r2SCAN predicts that tetragonal SrPbSe2 in P4/mmm, #123 has a hole mass (harmonic mean over directions) of 0.165 m_e.
LDA predicts that MgCdS2 in P-4m2 has a hole mass (harmonic mean over directions) of 0.504 m_e, a shear modulus (Hill average) of 17.51 GPa, a Young's modulus (Hill average) of 48.02 GPa, an elastic constant C11 of 92.35 GPa and an elastic constant C12 of 40.79 GPa.